First-principles data

compound, system, theory, remark, "reaction energy from the separated reactants to the adsorbed products, with the surface annealed [eV]"
a-HfO2 surface covered with fluorine at 6.7 atoms/nm², "reaction HfCp(NMe2)3 → Hf(C5H5)(NMe2)2* + NMe2* (HfCp(NMe2)3 = (cyclopentadienyl)tris(dimethylamido)hafnium), 1.19 nm² of surface per supercell", r2SCAN+rVV10, not checked against measurements; one patch of a glass that a learned potential made; the slab has a lower form, -2.50